silver iridium sulfide (AgIrS2) (space group R-3m)
functional: r2SCAN
volume: 19.7 Å³ per atom